Calculated properties

crystal & symmetry & system & functional & result \\
\hline
BaFe2C2 & I4/mmm & Al substituting for Fe, 1 in 10 & r2SCAN+rVV10 & mean density of states in a window of roughly ±0.4 eV centred on E$_{F}$ 0.588 states/eV per atom \\
HfPdRhSn & #216 & - & TM & mean density of states in a window of roughly ±0.4 eV centred on E$_{F}$ 0.578 states/eV per atom \\
BPt$_{2}$ & #194 & Ti$_{Pt}$ defect, 1 in every 16 substituted & HSE & mean density of states in a window of roughly ±0.4 eV centred on E$_{F}$ 0.339 states/eV per atom \\
Hf$_{2}$Se$_{4}$Te$_{2}$Ti & - & V$_{Te}^{0}$ defect (next to 1 Hf and 2 Ti) in a sheet, 27-atom simulation cell & MS-PBEl & mean density of states in a window of roughly ±0.4 eV centred on E$_{F}$ 0.376 states/eV per atom \\
Ir$_{4}$La$_{2}$SbSn$_{3}$ & #21 & Ba$_{La}$ defect, 1 in every 6 substituted & GGA-PBEsol & mean density of states in a window of roughly ±0.4 eV centred on E$_{F}$ 0.514 states/eV per atom \\
BiMg$_{14}$Mn & #187 & Mn$_{i}^{0}$ defect, 32-atom simulation cell & HSE & mean density of states in a window of roughly ±0.4 eV centred on E$_{F}$ 0.384 states/eV per atom; spin polarization near the Fermi level -13.22 %; total spin moment m$_{s}$ of the cell 12.27 Bohr magnetons; maximum site-projected spin moment 4.589 Bohr magnetons \\
Sr2Pd4AuGa3 & P-4m2 & Zn substituting for Ga (5-fold site), 16.7% Zn & optB88-vdW & mean density of states in a window of roughly ±0.4 eV centred on E$_{F}$ 0.449 states/eV per atom \\
C$_{5}$MoSi$_{2}$Ta$_{2}$ & #156 & Ga$_{Si}$ defect (site 1 of 2), 1 in every 8 substituted & rev-vdW-DF2 & mean density of states in a window of roughly ±0.4 eV centred on E$_{F}$ 0.407 states/eV per atom \\
GaSr$_{3}$Zn$_{3}$ & #2 & - & GGA-PBEsol & mean density of states in a window of roughly ±0.4 eV centred on E$_{F}$ 0.688 states/eV per atom; VRH shear modulus G 17.33 GPa; VRH-averaged elastic modulus E 44.35 GPa; isotropic Poisson ratio (VRH) 0.280; longitudinal sound speed in the polycrystalline material 3.476 km/s; transverse wave speed c$_{T}$ in a polycrystalline solid 1.923 km/s \\
MgS$_{4}$ScTi & #74 & - & vdW-DF2 & mean density of states in a window of roughly ±0.4 eV centred on E$_{F}$ 0.428 states/eV per atom; spin polarization near the Fermi level 67.59 %; maximum site-projected spin moment 0.755 Bohr magnetons \\
Ge$_{2}$LaPd$_{4}$ & #136 & Al$_{Ge}$ defect, 1 in every 8 substituted & GGA-PBEsol & mean density of states in a window of roughly ±0.4 eV centred on E$_{F}$ 0.534 states/eV per atom \\
Nb$_{2}$PdS$_{6}$ & #12 & Ti$_{Nb}$ defect, 1 in every 6 substituted & HISS & mean density of states in a window of roughly ±0.4 eV centred on E$_{F}$ 0.111 states/eV per atom \\